First-principles data

La2AuInTe5 (space group Cmc21)
functional: r2SCAN+rVV10
electron mass (along a): 0.22 m_e
electron mass (along b): 0.30 m_e
electron mass (along c): 0.40 m_e

Ca2FeSbO6 (space group P21/c)
functional: r2SCAN+U
electron mass (at 10° from the normal to the ab plane): 1.6 m_e
electron mass (along b): 2.3 m_e
electron mass (at 10° from a): 2.5 m_e

In2UI4Cl2 (space group C2/m)
functional: r2SCAN+rVV10
electron mass (at 24° from [101]): 2.5 m_e
electron mass (along b): 4.9 m_e
electron mass (at 14° from [10−1]): 30 m_e

C2H4AgN3S2 (space group P21/c)
functional: r2SCAN+rVV10
electron mass (along a): 1.7 m_e
electron mass (normal to the ab plane): 6.2 m_e
electron mass (along b): 11 m_e

Na2SrZrCl8 (space group P2/m)
functional: r2SCAN+rVV10
electron mass (along b): 2.3 m_e
electron mass (at 19° from a): 28 m_e

La2Cu2O5 (space group P42/m)
functional: DFT-r2SCAN
electron mass (in the ab plane): 26 m_e
electron mass (along c): 3.4 m_e

BaMnSi3O9 (space group P-6c2)
functional: r2SCAN+U
electron mass (along c): 29 m_e

TiTe5 (space group Cm)
functional: r2SCAN+rVV10
electron mass (along b): 0.15 m_e
electron mass (at 4° from a): 0.19 m_e
electron mass (at 4° from the normal to the ab plane): 1.5 m_e